DFT results

r2SCAN molecular dynamics gives the recoil ejection of AlF from the surface of surface obtained by adding 10.9 F atoms per nm² to bare Al(111) (recoil of 4.375 eV along the outward normal given to the entire AlF group with the ligands it shares with neighbours, 6 Al–Al and 1 F–Al surface bonds, Al 4.28 Å beneath the top atom, cell area 0.83 nm², 0 K, one trajectory) a greatest force pulling the AlF back of 2.35 eV/Å, a rise of the AlF at the greatest force of 0.57 Å, an angle of its flight from the normal (as the AlF comes clear) of 47 degrees, a kinetic energy of its lateral motion (as the AlF comes clear) of 0.10 eV, a kinetic energy of its rotation and vibration (as the AlF comes clear) of 0.05 eV and a kinetic energy of the slab (as the AlF comes clear) of 0.79 eV.